DFT results

formula	symmetry	case	method	remark	result
LiScSn2O6	R3, no. 146	-2.4% axial strain in the [0001] direction	HSE06	-	V/N 11.3 Å³ per atom
SnGe2SiO8	P2/m, no. 10	-	SCAN	doubtful: it includes the strain energy of another functional's geometry	enthalpy of formation -2.07 eV/atom
Sn2Ge3	C2/m, no. 12	-	HSE06	-	V/N 27.5 Å³ per atom
HfTi2VN4	P3m1, no. 156	-	MACE-MPA-0 (machine-learned potential)	-	elastic stiffness c44 117.0 GPa; polycrystalline Poisson's ratio ν (Hill average) 0.255; polycrystalline longitudinal elastic wave velocity v_l 7.532 km/s; shear sound speed (polycrystalline) 4.317 km/s; Θ_D (elastic) 666.5 K
CoPt2Ni	P2/m, no. 10	-1.2% (001) biaxial strain	SevenNet-l3i5 (machine-learned potential)	-	V/N 13.4 Å³ per atom
Al7P4Sb3	R3m, no. 160	-	r2SCAN	-	electron effective mass m* 0.37 m_0
Li6NO5I	F-43m	-	SevenNet-l3i5 (machine-learned potential)	-	V/N 11.4 Å³ per atom
AlGaSnI6	R3, no. 146	+1% axial strain in the [1-100] direction	rVV10	-	V/N 40.6 Å³ per atom
Pb2CdSnS4	R-3m, no. 166	-	r2SCAN	-	harmonic mean of the directional hole effective masses 0.330 m_0
SrSnV2O8	P-3m1, no. 164	-4.5% (11-20) biaxial strain	PBEsol	-	V/N 14.5 Å³ per atom
NiAgCu2	P4mm, no. 99	-	MACE-MPA-0 (machine-learned potential)	-	V/N 13.3 Å³ per atom
AlScN2	C2/m, no. 12	-3% (100) biaxial strain	r2SCAN	-	static ε_r 35.2